{"formula": "AsTe5Ti4", "sg": "C2/m, #12", "xc": "r²SCAN", "imaginary part of the interband dielectric function at 0.5 eV": 20, "imaginary part of the interband dielectric function at 0.75 eV": 25, "imaginary part of the interband dielectric function at 1 eV": 36, "imaginary part of the interband dielectric function at 1.25 eV": 26, "imaginary part of the interband dielectric function at 1.5 eV": 16, "imaginary part of the interband dielectric function at 2 eV": 10}